## aqueous cleavage of the Si-O bond of Si(OSiH3)F2-OSiH3 (a cluster model of SiO2) by water (helped by acetic acid), associative pathway, 3 additional explicit waters, etchant concentration 1 mol/L
ωB97M-V/SMD//B3LYP-D4 results
remark: this method missed its lab check
electronic energy of the reactant complex relative to the separated reactants: -35.8 kJ/mol
electronic energy of the first transition state relative to the separated reactants (Si-O forms): -29.2 kJ/mol
electronic energy of the first intermediate relative to the separated reactants (adduct): -43.3 kJ/mol
electronic energy of the second transition state relative to the separated reactants (2 H transfers): -13.3 kJ/mol
electronic energy of the second intermediate relative to the separated reactants (adduct): -45.6 kJ/mol
electronic energy of the third transition state relative to the separated reactants (H transfer): -25.7 kJ/mol

## the aqueous cleavage of the Si-Si bond of Si(OH)3-SiH3 (a cluster model of silicon) by HF2⁻, 4 further explicit waters, etchant at 1 mol/L, associative path
ωB97M-V/SMD//B3LYP-D4 results
remark: this method missed its lab check
electronic energy of the reactant complex relative to the separated reactants: -57.1 kJ/mol
electronic energy of the first transition state relative to the separated reactants (Si-F forms): -26.2 kJ/mol
electronic energy of the intermediate relative to the separated reactants (adduct): -35.5 kJ/mol
electronic energy of the second transition state relative to the separated reactants (Si-Si breaks and 3 H transfers): -2.5 kJ/mol
electronic energy of the product complex relative to the separated reactants: -170.5 kJ/mol

## F⁻-induced Sn–O bond scission in the SnO2 model cluster Sn(OH)3-OSn(OH)3 in water, 6 additional explicit water molecules, 1 M etchant, pathway in which the metal first binds the incoming group
ωB97M-V/SMD//B3LYP-D4 results
remark: this method missed its lab check; includes the metal's uptake of water; the metal may hold too few waters; forms with a further bridge, which can be much lower, were left out
electronic energy of the reactant complex relative to the separated reactants: -205.2 kJ/mol
electronic energy of the first transition state relative to the separated reactants (Sn-F forms and H transfer): -154.9 kJ/mol
electronic energy of the first intermediate relative to the separated reactants (with the bond whole and a new group other than water on the metal): -230.0 kJ/mol
electronic energy of the second transition state relative to the separated reactants (H transfer): -150.7 kJ/mol
electronic energy of the second intermediate relative to the separated reactants (with the bond whole and a new group other than water on the metal): -162.9 kJ/mol
electronic energy of the product complex relative to the separated reactants: -179.1 kJ/mol

## the aqueous cleavage of the Si-Si bond of SiH2(OH)-Si(SiH3)(GeH3)2 (a cluster model of SiGe) by HF, 3 further explicit waters, etchant at 1 mol/L, associative path
ωB97M-V/SMD//B3LYP-D4 results
remark: this method missed its lab check
electronic energy of the reactant complex relative to the separated reactants: -38.3 kJ/mol
electronic energy of the first transition state relative to the separated reactants (Si-F forms and 2 H transfers): -10.6 kJ/mol
electronic energy of the first intermediate relative to the separated reactants (adduct): -17.9 kJ/mol
electronic energy of the second transition state relative to the separated reactants (Si-Si breaks): -1.1 kJ/mol
electronic energy of the second intermediate relative to the separated reactants (with the bond broken and a new group on the center): -13.8 kJ/mol
electronic energy of the third transition state relative to the separated reactants (H transfer): -4.9 kJ/mol

## reaction in which aqueous acid, as H3O⁺, hydrolyzes the Zr–N bond of a ZrF3-NHZr(OH)3 cluster mimicking an oxidized zirconium nitride surface, hydrolysis reaction, 3 additional explicit waters, etchant concentration 1 mol/L
ωB97M-V/SMD//B3LYP-D4 results
remark: this method missed its lab check; includes the metal's uptake of water; the metal may hold too few waters; forms with a further bridge, which can be much lower, were left out
electronic energy of the reactant complex relative to the separated reactants: -255.3 kJ/mol
electronic energy of the transition state relative to the separated reactants (Zr-N breaks): -205.2 kJ/mol
electronic energy of the product complex relative to the separated reactants: -315.9 kJ/mol

## Ge–O bond cleavage in Ge(OH)2F-OGe(OH)3 (a cluster model of GeO2) by OH⁻ in aqueous solution, associative pathway, 3 additional explicit waters, etchant concentration 1 mol/L
ωB97M-V/SMD//B3LYP-D4 results
remark: this method missed its lab check
electronic energy of the reactant complex relative to the separated reactants: -122.5 kJ/mol
electronic energy of the first transition state relative to the separated reactants (Ge-O forms and H transfer): -106.7 kJ/mol
electronic energy of the intermediate relative to the separated reactants (adduct): -162.7 kJ/mol
electronic energy of the second transition state relative to the separated reactants (Ge-O breaks): -108.0 kJ/mol
electronic energy of the product complex relative to the separated reactants: -154.4 kJ/mol

## aqueous oxidation of the Si-Si bond of SiF-Si under the dimer of a nine-atom cage cut from Si(100) and capped with H (a cluster model of silicon) by HO2⁻, microsolvated by 3 additional H2O, c(etchant) = 1 mol/L, oxidation in multiple steps
ωB97M-V/SMD//B3LYP-D4 results
remark: this method missed its lab check
electronic energy of the reactant complex relative to the separated reactants: -28.5 kJ/mol
electronic energy of the first transition state relative to the separated reactants (Si-O forms): -33.2 kJ/mol
electronic energy of the intermediate relative to the separated reactants (adduct): -83.6 kJ/mol
electronic energy of the second transition state relative to the separated reactants (Si-O forms, Si-Si breaks and O-O breaks): -59.1 kJ/mol
electronic energy of the product complex relative to the separated reactants: -589.5 kJ/mol

## wet-etch step in which aqueous HF breaks the Si-N bond of SiH3-NHSiH3 (a cluster representing high-hydrogen-content nitride or polysilazane), associative pathway, 3 additional explicit waters, etchant concentration 1 mol/L
ωB97M-V/SMD//B3LYP-D4 results
remark: this method missed its lab check
electronic energy of the reactant complex relative to the separated reactants: -17.2 kJ/mol
electronic energy of the first transition state relative to the separated reactants (Si-F forms): 3.2 kJ/mol
electronic energy of the intermediate relative to the separated reactants (adduct): -73.8 kJ/mol
electronic energy of the second transition state relative to the separated reactants (Si-N breaks): -51.0 kJ/mol
electronic energy of the product complex relative to the separated reactants: -69.8 kJ/mol

## bond-cleaving attack of water, assisted by H3PO4, on the Si–N bond of the SiON cluster model Si(OSiH3)2(OH)-NHSiH3 in the aqueous phase, associative pathway, 3 additional explicit waters, etchant concentration 1 mol/L
ωB97M-V/SMD//B3LYP-D4 results
remark: this method missed its lab check
electronic energy of the reactant complex relative to the separated reactants: -29.2 kJ/mol
electronic energy of the first transition state relative to the separated reactants (Si-O forms): -21.3 kJ/mol
electronic energy of the first intermediate relative to the separated reactants (adduct): -42.6 kJ/mol
electronic energy of the second transition state relative to the separated reactants (H transfer): -33.9 kJ/mol
electronic energy of the second intermediate relative to the separated reactants (adduct): -54.8 kJ/mol
electronic energy of the third transition state relative to the separated reactants (Si-N breaks): -43.9 kJ/mol

## the aqueous cleavage of the Si-O bond of Si(OSiH3)2F-OSiH3 (a cluster model of SiO2) by HF with acetic acid, 3 further explicit waters, etchant at 1 mol/L, its parts already together, associative path
ωB97M-V/SMD//B3LYP-D4 results
remark: this method missed its lab check
electronic energy of the reactant complex relative to the separated reactants: -33.0 kJ/mol
electronic energy of the first transition state relative to the separated reactants (Si-F forms): -32.7 kJ/mol
electronic energy of the first intermediate relative to the separated reactants (adduct): -56.0 kJ/mol
electronic energy of the second transition state relative to the separated reactants (H transfer): -30.2 kJ/mol
electronic energy of the second intermediate relative to the separated reactants (adduct): -33.9 kJ/mol
electronic energy of the third transition state relative to the separated reactants (Si-O breaks): -32.4 kJ/mol

## water-induced Hf–O bond scission in aqueous Hf(OH)2F-OHf(OH)3 (a molecular model of HfO2), +3 explicit H2O, pure H2O, hydrolysis
ωB97M-V/SMD//B3LYP-D4 results
remark: this method missed its lab check; includes the metal's uptake of water; the metal may hold too few waters; forms with a further bridge, which can be much lower, were left out
electronic energy of the reactant complex relative to the separated reactants: -174.1 kJ/mol
electronic energy of the transition state relative to the separated reactants (Hf-O breaks): -118.1 kJ/mol
electronic energy of the product complex relative to the separated reactants: -131.2 kJ/mol

## Ta–O scission by 2 HF(aq) in the TaO(OH)2-OTaO(OH)2 cluster representing Ta2O5, with 3 extra waters treated explicitly, 1 mol L⁻¹ preassembled etchant, metal first coordinates the incoming group
ωB97M-V/SMD//B3LYP-D4 results
remark: this method missed its lab check; includes the metal's uptake of water; the metal may hold too few waters; forms with a further bridge, which can be much lower, were left out
electronic energy of the reactant complex relative to the separated reactants: -154.8 kJ/mol
electronic energy of the first transition state relative to the separated reactants (Ta-F forms and H transfer): -138.0 kJ/mol
electronic energy of the first intermediate relative to the separated reactants (with the bond whole and a new group other than water on the metal): -205.7 kJ/mol
electronic energy of the second transition state relative to the separated reactants (Ta-F forms): -174.3 kJ/mol
electronic energy of the second intermediate relative to the separated reactants (with the bond whole and a new group other than water on the metal): -185.9 kJ/mol
electronic energy of the third transition state relative to the separated reactants (2 H transfers): -184.7 kJ/mol

## the aqueous cleavage of the Si-O bond of SiH2(SiH3)-OH (a cluster model of silicon) by HF, 3 further explicit waters, etchant at 1 mol/L, associative path
ωB97M-V/SMD//B3LYP-D4 results
remark: this method missed its lab check
electronic energy of the reactant complex relative to the separated reactants: -28.8 kJ/mol
electronic energy of the first transition state relative to the separated reactants (Si-F forms and 2 H transfers): 0.7 kJ/mol
electronic energy of the first intermediate relative to the separated reactants (adduct): -0.8 kJ/mol
electronic energy of the second transition state relative to the separated reactants (2 H transfers): -2.9 kJ/mol
electronic energy of the second intermediate relative to the separated reactants (adduct): -48.4 kJ/mol
electronic energy of the product complex relative to the separated reactants: -45.2 kJ/mol

## the aqueous cleavage of the Si-O bond of Si(OH)F2-OSiH3 (a cluster model of SiO2) by H2F3⁻, 3 further explicit waters, etchant at 1 mol/L, associative path
ωB97M-V/SMD//B3LYP-D4 results
remark: this method missed its lab check
electronic energy of the reactant complex relative to the separated reactants: -39.5 kJ/mol
electronic energy of the first transition state relative to the separated reactants (Si-F forms and 2 H transfers): -36.9 kJ/mol
electronic energy of the first intermediate relative to the separated reactants (adduct): -77.2 kJ/mol
electronic energy of the second transition state relative to the separated reactants (H transfer): -60.0 kJ/mol
electronic energy of the second intermediate relative to the separated reactants (adduct): -65.8 kJ/mol
electronic energy of the third transition state relative to the separated reactants (Si-F forms and H transfer): -53.1 kJ/mol

## aqueous Si–N bond cleavage in Si(OH)3-NHSiH3 (Si3N4 cluster model) by H2O with the assistance of NH3, associative pathway, 3 additional explicit waters, etchant concentration 1 mol/L
ωB97M-V/SMD//B3LYP-D4 results
remark: this method missed its lab check
electronic energy of the reactant complex relative to the separated reactants: -50.0 kJ/mol
electronic energy of the first transition state relative to the separated reactants (Si-O forms): -13.0 kJ/mol
electronic energy of the first intermediate relative to the separated reactants (adduct): -19.0 kJ/mol
electronic energy of the second transition state relative to the separated reactants (H transfer): -14.3 kJ/mol
electronic energy of the second intermediate relative to the separated reactants (adduct): -41.1 kJ/mol
electronic energy of the third transition state relative to the separated reactants (H transfer): -11.0 kJ/mol

## aqueous cleavage of the Si-O bond of SiF2-O in the ring SiF2O(SiH2O)4 (a cluster model of SiO2) by H3PO4, associative pathway, 3 additional explicit waters, etchant concentration 1 mol/L
ωB97M-V/SMD//B3LYP-D4 results
remark: this method missed its lab check
electronic energy of the reactant complex relative to the separated reactants: -48.2 kJ/mol
electronic energy of the first transition state relative to the separated reactants (Si-O forms): -46.1 kJ/mol
electronic energy of the first intermediate relative to the separated reactants (adduct): -50.2 kJ/mol
electronic energy of the second transition state relative to the separated reactants (H transfer): -25.9 kJ/mol
electronic energy of the second intermediate relative to the separated reactants (adduct): -31.8 kJ/mol
electronic energy of the third transition state relative to the separated reactants (Si-O breaks): -24.1 kJ/mol